First-principles data

- Ba₃SrLa₄N₄Se₄ [#1]: r²SCAN harmonic average of the effective mass of holes over crystal directions 1.614 m₀, BaLaNSe–SrLaNSe mixing energy (Pca21 endmembers as reference) 8.191 meV/atom
- InGa₃Te₂Se₂ [#8]: LDA harmonic average of the effective mass of holes over crystal directions 0.249 m₀